Simulation summary

3C-SiC (F-43m), Ge on Si's site, neutral, 1e20 defects/cm³ / HSE06 (partly with r2SCAN force constants) + T-matrix and Boltzmann transport (remark: the same calculation in r2SCAN missed its lab check) / mean phonon-defect scattering rate (2 THz): 0.20 ns⁻¹ / mean phonon-defect scattering rate (3 THz): 1.4 ns⁻¹ / mean phonon-defect scattering rate (4 THz): 7.1 ns⁻¹ / mean phonon-defect scattering rate (6 THz): 170 ns⁻¹ / mean phonon-defect scattering rate (8 THz): 110 ns⁻¹ / mean phonon-defect scattering rate (12 THz): 51 ns⁻¹